DFT results

At the LDA level, Sc₂Ni₃Pt in R-3m, No. 166 (remark: doubtful: it includes the strain energy of another functional's geometry) shows a formation energy of -0.72 eV atom⁻¹.
At the BEEF-vdW level, LaGa6Si in P4/mmm shows a formation energy of -0.23 eV atom⁻¹.
According to r2SCAN+SOC, Sn₂Bi₂Te₅ in Cm, No. 8 has a formation energy of -0.19 eV atom⁻¹.
According to RPA@r2SCAN, Sc₂RhPt in P4/mmm, No. 123 has a formation energy of -1.13 eV atom⁻¹.